When sodium incorporated on the aluminum sublattice in wurtzite AlN is calculated with HSE06, the zero-phonon line for electron capture in charge state -1 is 3.78 eV, the lattice relaxation energy for electron capture by the -1 charge state is 0.80 eV, the average vibrational quantum for electron capture by a centre of charge -1 is 78 meV, the lower-bound Huang-Rhys factor for capture of an electron by the defect with charge -1 is 10.3, the classical electron capture barrier for charge state -1 is 2.76 eV and the emission peak energy for radiative electron capture in charge state -1 is 2.98 eV.
We ran DD-RSH-CAM on antimony incorporated on the zinc sublattice in wurtzite ZnO (space group P6₃mc, No. 186) (remark: a charge may not be stable) and found that its zero-phonon transition energy for hole capture by the q = +2 defect is 2.33 eV, its reorganisation energy λ for hole capture by a centre of charge +2 is 0.99 eV, its average phonon energy for hole capture in charge state +2 is 74 meV, its lower limit of the Huang-Rhys parameter for hole capture at q = +2 is 13.3, its classical barrier ΔEb for non-radiative hole capture in the +2 charge state is 0.45 eV and its photoluminescence peak energy for radiative recombination of a valence-band hole with the defect in charge state +2 is 1.34 eV.
We ran HSE06 on boron incorporated on the oxygen sublattice in rhombohedral BaTiO₃ (remark: an unsure finite-size correction) and found that its zero-phonon transition energy for hole capture by the q = +4 defect is 3.14 eV, its reorganisation energy λ for hole capture by a centre of charge +4 is 0.92 eV, its average phonon energy for hole capture in charge state +4 is 80 meV, its lower limit of the Huang-Rhys parameter for hole capture at q = +4 is 11.4, its classical barrier ΔEb for non-radiative hole capture in the +4 charge state is 1.35 eV and its photoluminescence peak energy for radiative recombination of a valence-band hole with the defect in charge state +4 is 2.22 eV.
We ran DD-RSH-CAM on gold incorporated on the aluminum sublattice in zinc-blende AlAs and found that its zero-phonon line for electron capture in charge state 0 is 1.34 eV, its lattice relaxation energy for electron capture by the 0 charge state is 0.21 eV, its average vibrational quantum for electron capture by a centre of charge 0 is 34 meV, its lower-bound Huang-Rhys factor for capture of an electron by the defect with charge 0 is 6.2, its classical electron capture barrier for charge state 0 is 1.51 eV and its emission peak energy for radiative electron capture in charge state 0 is 1.13 eV.
When Be on Al's site in alpha-Al2O3 (space group R-3c) is calculated with HSE06 (remark: not checked against measurements), the zero-phonon line for electron capture in charge state 0 is 6.91 eV, the lattice relaxation energy for electron capture by the 0 charge state is 1.40 eV, the average vibrational quantum for electron capture by a centre of charge 0 is 79 meV, the lower-bound Huang-Rhys factor for capture of an electron by the defect with charge 0 is 17.8, the classical electron capture barrier for charge state 0 is 5.44 eV and the emission peak energy for radiative electron capture in charge state 0 is 5.51 eV.
We ran HSE06 on W on Al's site in YAl3N4 (space group Cm) (an ordered alloy, on the 2a site with 4 N neighbours at a mean 1.96 Å) and found that its zero-phonon line for electron capture in charge state +3 is 1.89 eV, its lattice relaxation energy for electron capture by the +3 charge state is 0.84 eV, its average vibrational quantum for electron capture by a centre of charge +3 is 81 meV, its lower-bound Huang-Rhys factor for capture of an electron by the defect with charge +3 is 10.4, its classical electron capture barrier for charge state +3 is 0.33 eV and its emission peak energy for radiative electron capture in charge state +3 is 1.05 eV.
We ran DD-RSH-CAM on platinum incorporated on the boron sublattice in h-BN and found that its zero-phonon transition energy for hole capture by the q = -1 defect is 3.72 eV, its reorganisation energy λ for hole capture by a centre of charge -1 is 0.51 eV, its average phonon energy for hole capture in charge state -1 is 111 meV, its lower limit of the Huang-Rhys parameter for hole capture at q = -1 is 4.6, its classical barrier ΔEb for non-radiative hole capture in the -1 charge state is 4.99 eV and its photoluminescence peak energy for radiative recombination of a valence-band hole with the defect in charge state -1 is 3.20 eV.
When chlorine incorporated on the selenium sublattice in 2H-MoSe₂ is calculated with DD-RSH-CAM (remark: not converged with the cell's size; this method missed its lab check on levels), the zero-phonon transition energy for hole capture by the q = 0 defect is 0.89 eV, the reorganisation energy λ for hole capture by a centre of charge 0 is 0.15 eV, the average phonon energy for hole capture in charge state 0 is 28 meV, the lower limit of the Huang-Rhys parameter for hole capture at q = 0 is 5.5, the classical barrier ΔEb for non-radiative hole capture in the 0 charge state is 0.89 eV and the photoluminescence peak energy for radiative recombination of a valence-band hole with the defect in charge state 0 is 0.74 eV.
We ran DD-RSH-CAM on niobium incorporated on the zirconium sublattice in polar orthorhombic ZrO₂ (remark: this method missed its lab check on levels) and found that its zero-phonon transition energy for hole capture by the q = 0 defect is 4.40 eV, its reorganisation energy λ for hole capture by a centre of charge 0 is 1.10 eV, its average phonon energy for hole capture in charge state 0 is 76 meV, its lower limit of the Huang-Rhys parameter for hole capture at q = 0 is 14.5, its classical barrier ΔEb for non-radiative hole capture in the 0 charge state is 2.48 eV and its photoluminescence peak energy for radiative recombination of a valence-band hole with the defect in charge state 0 is 3.30 eV.
When titanium incorporated on the gallium sublattice in CuAu-ordered GaAlAs₂ (space group P4̄m2, No. 115) (alloy with ordered site occupancies) is calculated with r²SCAN with HSE06 band edges (remark: this method missed its lab check on levels), the zero-phonon line for electron capture in charge state +1 is 1.10 eV, the lattice relaxation energy for electron capture by the +1 charge state is 0.11 eV, the average vibrational quantum for electron capture by a centre of charge +1 is 33 meV, the lower-bound Huang-Rhys factor for capture of an electron by the defect with charge +1 is 3.4, the classical electron capture barrier for charge state +1 is 2.14 eV and the 300 K emission peak width (FWHM) for capture of a CBM electron by the +1 charge state is 0.19 eV.
We ran r²SCAN with HSE06 band edges on cobalt incorporated on the indium sublattice in monoclinic InAl₇N₈ (space group Cm, No. 8) (alloy with ordered site occupancies) (remark: this method missed its lab check on levels) and found that its zero-phonon transition energy for hole capture by the q = -1 defect is 2.46 eV, its reorganisation energy λ for hole capture by a centre of charge -1 is 0.52 eV, its average phonon energy for hole capture in charge state -1 is 84 meV, its lower limit of the Huang-Rhys parameter for hole capture at q = -1 is 6.1, its classical barrier ΔEb for non-radiative hole capture in the -1 charge state is 1.81 eV and its photoluminescence linewidth at 300 K for recombination of a valence-band hole with the defect in charge state -1 is 0.51 eV.
When aluminum incorporated on the silicon sublattice in quartz (SiO₂) (space group P3₂21, No. 154) is calculated with r²SCAN with HSE06 band edges + a polaron self-interaction correction (remark: this method missed its lab check on levels), the zero-phonon line for electron capture in charge state 0 is 5.25 eV, the lattice relaxation energy for electron capture by the 0 charge state is 1.41 eV, the average vibrational quantum for electron capture by a centre of charge 0 is 90 meV, the lower-bound Huang-Rhys factor for capture of an electron by the defect with charge 0 is 15.6, the classical electron capture barrier for charge state 0 is 2.61 eV and the 300 K emission peak width (FWHM) for capture of a CBM electron by the 0 charge state is 0.87 eV.
We ran DD-RSH-CAM on a nickel interstitial defect in c-BP (remark: a lower state may be missing; this method missed its lab check on levels) and found that its zero-phonon transition energy for hole capture by the q = 0 defect is 1.10 eV, its reorganisation energy λ for hole capture by a centre of charge 0 is 0.12 eV, its average phonon energy for hole capture in charge state 0 is 66 meV, its lower limit of the Huang-Rhys parameter for hole capture at q = 0 is 1.8, its classical barrier ΔEb for non-radiative hole capture in the 0 charge state is 1.98 eV and its photoluminescence peak energy for radiative recombination of a valence-band hole with the defect in charge state 0 is 0.98 eV.
We ran DD-RSH-CAM on zinc incorporated on the aluminum sublattice in monoclinic ScAl₇N₈ (space group Cm, No. 8) (ordered-alloy cell, site 2a, N coordination number 4, mean interatomic distance to these N atoms 1.91 Å) (remark: a lower state may be missing; this method missed its lab check on levels) and found that its zero-phonon line for electron capture in charge state 0 is 4.53 eV, its lattice relaxation energy for electron capture by the 0 charge state is 0.70 eV, its average vibrational quantum for electron capture by a centre of charge 0 is 73 meV, its lower-bound Huang-Rhys factor for capture of an electron by the defect with charge 0 is 9.6, its classical electron capture barrier for charge state 0 is 5.24 eV and its emission peak energy for radiative electron capture in charge state 0 is 3.83 eV.
We ran DD-RSH-CAM on gold incorporated on the tungsten sublattice in 2H-WSe₂ and found that its zero-phonon transition energy for hole capture by the q = -1 defect is 0.87 eV, its reorganisation energy λ for hole capture by a centre of charge -1 is 0.06 eV, its photoluminescence peak energy for radiative recombination of a valence-band hole with the defect in charge state -1 is 0.82 eV and its photoluminescence linewidth at 300 K for recombination of a valence-band hole with the defect in charge state -1 is 0.13 eV.
We ran r²SCAN with HSE06 band edges on selenium incorporated on the nitrogen sublattice in sinoite (Si₂ON₂) (remark: an unsure finite-size correction; this method missed its lab check on levels) and found that its zero-phonon transition energy for hole capture by the q = -3 defect is 5.68 eV, its reorganisation energy λ for hole capture by a centre of charge -3 is 1.09 eV, its average phonon energy for hole capture in charge state -3 is 63 meV, its classical barrier ΔEb for non-radiative hole capture in the -3 charge state is 4.84 eV and its photoluminescence linewidth at 300 K for recombination of a valence-band hole with the defect in charge state -3 is 0.67 eV.
We ran r²SCAN+rVV10 with HSE06 band edges on molybdenum incorporated on the arsenic sublattice in α-As₂Se₃ (4e site, 3-fold Se coordination, ⟨d⟩ = 2.43 Å) (remark: a lower state may be missing) and found that its zero-phonon line for electron capture in charge state +1 is 1.37 eV, its lattice relaxation energy for electron capture by the +1 charge state is 0.33 eV, its average vibrational quantum for electron capture by a centre of charge +1 is 19 meV, its lower-bound Huang-Rhys factor for capture of an electron by the defect with charge +1 is 17.0, its classical electron capture barrier for charge state +1 is 0.83 eV and its 300 K emission peak width (FWHM) for capture of a CBM electron by the +1 charge state is 0.31 eV.
We ran r²SCAN with HSE06 band edges + a polaron self-interaction correction on erbium incorporated on the tin sublattice in rutile SnO₂ (space group P4₂/mnm, No. 136) (remark: this method missed its lab check on levels) and found that its zero-phonon line for electron capture in charge state 0 is 1.99 eV, its lattice relaxation energy for electron capture by the 0 charge state is 1.06 eV, its average vibrational quantum for electron capture by a centre of charge 0 is 50 meV, its lower-bound Huang-Rhys factor for capture of an electron by the defect with charge 0 is 21.3, its classical electron capture barrier for charge state 0 is 0.21 eV and its 300 K emission peak width (FWHM) for capture of a CBM electron by the 0 charge state is 0.63 eV.
We ran DD-RSH-CAM on calcium incorporated on the niobium sublattice in ζ-Nb₂O₅ and found that its zero-phonon line for electron capture in charge state -2 is 2.76 eV, its lattice relaxation energy for electron capture by the -2 charge state is 2.02 eV, its average vibrational quantum for electron capture by a centre of charge -2 is 58 meV, its lower-bound Huang-Rhys factor for capture of an electron by the defect with charge -2 is 34.8 and its classical electron capture barrier for charge state -2 is 0.07 eV.
We ran DD-RSH-CAM on carbon incorporated on the gallium sublattice in monoclinic GaAl₇N₈ (space group Cm, No. 8) (alloy with ordered site occupancies) (remark: a charge may not be stable; this method missed its lab check on levels) and found that its zero-phonon transition energy for hole capture by the q = 0 defect is 4.40 eV, its reorganisation energy λ for hole capture by a centre of charge 0 is 1.41 eV, its average phonon energy for hole capture in charge state 0 is 80 meV, its lower limit of the Huang-Rhys parameter for hole capture at q = 0 is 17.5, its classical barrier ΔEb for non-radiative hole capture in the 0 charge state is 1.59 eV and its photoluminescence peak energy for radiative recombination of a valence-band hole with the defect in charge state 0 is 2.99 eV.
When a substitutional cerium impurity in diamond cubic Si (space group Fd3̄m, No. 227) is calculated with HSE06 (remark: not converged with the cell's size; a charge may not be stable; not checked against measurements), the zero-phonon transition energy for hole capture by the q = 0 defect is 0.61 eV.
When a manganese interstitial defect in baddeleyite-type HfO₂ is calculated with HSE06 (remark: a lower state may be missing; this method missed its lab check on levels), the zero-phonon line for electron capture in charge state +3 is 3.55 eV, the lattice relaxation energy for electron capture by the +3 charge state is 1.10 eV, the average vibrational quantum for electron capture by a centre of charge +3 is 61 meV, the lower-bound Huang-Rhys factor for capture of an electron by the defect with charge +3 is 18.1, the classical electron capture barrier for charge state +3 is 1.36 eV and the emission peak energy for radiative electron capture in charge state +3 is 2.45 eV.
When silver incorporated on the titanium sublattice in rutile (TiO₂) is calculated with HSE06, the zero-phonon transition energy for hole capture by the q = -3 defect is 1.82 eV, the reorganisation energy λ for hole capture by a centre of charge -3 is 0.78 eV, the average phonon energy for hole capture in charge state -3 is 76 meV, the lower limit of the Huang-Rhys parameter for hole capture at q = -3 is 10.2, the classical barrier ΔEb for non-radiative hole capture in the -3 charge state is 0.35 eV and the photoluminescence peak energy for radiative recombination of a valence-band hole with the defect in charge state -3 is 1.05 eV.
We ran DD-RSH-CAM on ruthenium incorporated on the germanium sublattice in hexagonal GeO₂ and found that its zero-phonon line for electron capture in charge state +1 is 4.64 eV, its lattice relaxation energy for electron capture by the +1 charge state is 1.08 eV, its average vibrational quantum for electron capture by a centre of charge +1 is 104 meV, its lower-bound Huang-Rhys factor for capture of an electron by the defect with charge +1 is 10.4, its classical electron capture barrier for charge state +1 is 2.95 eV and its emission peak energy for radiative electron capture in charge state +1 is 3.57 eV.
We ran r²SCAN with HSE06 band edges + a polaron self-interaction correction on In on Hf's site in HfSiO4 (space group I41/amd) (remark: this method missed its lab check on levels) and found that its zero-phonon line for electron capture in charge state 0 is 6.29 eV, its lattice relaxation energy for electron capture by the 0 charge state is 1.28 eV, its average vibrational quantum for electron capture by a centre of charge 0 is 69 meV, its lower-bound Huang-Rhys factor for capture of an electron by the defect with charge 0 is 18.4, its classical electron capture barrier for charge state 0 is 4.92 eV and its 300 K emission peak width (FWHM) for capture of a CBM electron by the 0 charge state is 0.75 eV.
When zirconium incorporated on the gallium sublattice in zinc-blende GaAs (space group F4̄3m, No. 216) is calculated with HSE06 (remark: this method missed its lab check on levels), the zero-phonon transition energy for hole capture by the q = 0 defect is 1.05 eV, the reorganisation energy λ for hole capture by a centre of charge 0 is 0.10 eV, the photoluminescence peak energy for radiative recombination of a valence-band hole with the defect in charge state 0 is 0.94 eV and the photoluminescence linewidth at 300 K for recombination of a valence-band hole with the defect in charge state 0 is 0.17 eV.
When sulfur incorporated on the oxygen sublattice in monoclinic HfZrO₄ (space group P2₁, No. 4) (ordered alloy, substitution at a 2a site surrounded by 2 zirconium, 1 hafnium and 1 oxygen atoms, on average 2.21 Å away) is calculated with HSE06 (remark: a charge may not be stable), the zero-phonon transition energy for hole capture by the q = -1 defect is 5.36 eV, the reorganisation energy λ for hole capture by a centre of charge -1 is 0.69 eV, the average phonon energy for hole capture in charge state -1 is 69 meV, the lower limit of the Huang-Rhys parameter for hole capture at q = -1 is 9.9, the classical barrier ΔEb for non-radiative hole capture in the -1 charge state is 7.90 eV and the photoluminescence peak energy for radiative recombination of a valence-band hole with the defect in charge state -1 is 4.67 eV.
When In on Dy's site in Dy2O3 (space group Ia-3) (on the 8a site with 6 O neighbours at a mean 2.28 Å) is calculated with r²SCAN with HSE06 band edges, the zero-phonon transition energy for hole capture by the q = -2 defect is 4.42 eV, the reorganisation energy λ for hole capture by a centre of charge -2 is 1.33 eV, the average phonon energy for hole capture in charge state -2 is 42 meV, the lower limit of the Huang-Rhys parameter for hole capture at q = -2 is 31.8, the classical barrier ΔEb for non-radiative hole capture in the -2 charge state is 1.79 eV and the photoluminescence linewidth at 300 K for recombination of a valence-band hole with the defect in charge state -2 is 0.68 eV.
We ran r²SCAN with HSE06 band edges + a polaron self-interaction correction on a phosphorus interstitial defect in trigonal LiNbO₃ (remark: a lower state may be missing) and found that its zero-phonon transition energy for hole capture by the q = +2 defect is 4.27 eV, its reorganisation energy λ for hole capture by a centre of charge +2 is 0.63 eV, its average phonon energy for hole capture in charge state +2 is 88 meV, its lower limit of the Huang-Rhys parameter for hole capture at q = +2 is 7.2, its classical barrier ΔEb for non-radiative hole capture in the +2 charge state is 5.23 eV and its photoluminescence linewidth at 300 K for recombination of a valence-band hole with the defect in charge state +2 is 0.58 eV.
When a phosphorus interstitial defect in wurtzite BeO (space group P6₃mc, No. 186) is calculated with HSE06 (remark: a lower state may be missing; this method missed its lab check on levels), the zero-phonon line for electron capture in charge state +1 is 5.30 eV, the lattice relaxation energy for electron capture by the +1 charge state is 3.92 eV, the average vibrational quantum for electron capture by a centre of charge +1 is 60 meV, the lower-bound Huang-Rhys factor for capture of an electron by the defect with charge +1 is 65.5, the classical electron capture barrier for charge state +1 is 0.12 eV and the emission peak energy for radiative electron capture in charge state +1 is 1.38 eV.
We ran r²SCAN with HSE06 band edges + a polaron self-interaction correction on lithium incorporated on the silicon sublattice in α-Si₃N₄ (Wyckoff 6c, CN = 4 (N), d_avg = 1.74 Å) (remark: an unsure finite-size correction; a charge may not be stable) and found that its zero-phonon line for electron capture in charge state -2 is 3.26 eV, its lattice relaxation energy for electron capture by the -2 charge state is 0.98 eV, its average vibrational quantum for electron capture by a centre of charge -2 is 86 meV, its lower-bound Huang-Rhys factor for capture of an electron by the defect with charge -2 is 11.5, its classical electron capture barrier for charge state -2 is 1.31 eV and its 300 K emission peak width (FWHM) for capture of a CBM electron by the -2 charge state is 0.71 eV.
When interstitial Ni in MgO (space group Fm-3m) is calculated with r²SCAN with HSE06 band edges (remark: a lower state may be missing), the zero-phonon transition energy for hole capture by the q = 0 defect is 4.04 eV, the reorganisation energy λ for hole capture by a centre of charge 0 is 1.54 eV, the average phonon energy for hole capture in charge state 0 is 63 meV, the lower limit of the Huang-Rhys parameter for hole capture at q = 0 is 24.3, the classical barrier ΔEb for non-radiative hole capture in the 0 charge state is 1.01 eV and the photoluminescence linewidth at 300 K for recombination of a valence-band hole with the defect in charge state 0 is 0.80 eV.